DFT-r2SCAN run on InSn4Bi [C2/m], (111) surface finished: adsorption energy of whole CO2 in r2SCAN = -0.05 eV
DFT-r2SCAN run on Mn5Sn7(321) [I4mm, no. 107] finished: surface energy = 0.76 J/m²
DFT-r2SCAN run on NbNi2(331) [Fd-3m, no. 227] finished: surface energy = 2.61 J/m²
DFT-HSE06 run on KLi3Al4Se6 [C2/m, no. 12] finished: calculated least direct gap = 2.77 eV, calculated band gap with spin-orbit coupling = 2.25 eV
DFT-r2SCAN run on Cr2NbO6 [P42/mnm, no. 136] finished: net magnetic moment = 0.56 μB per atom
DFT-HSE06 run on Na2MgBr2Cl2 [Pbam, no. 55] finished: calculated band gap = 5.39 eV
DFT-r2SCAN run on TiSn3O8(001) [Immm, no. 71] finished: surface energy = 1.02 J/m²
r2SCAN+rVV10 run on NbRhSi(112) [Pnma, no. 62] finished: surface energy = 2.75 J/m²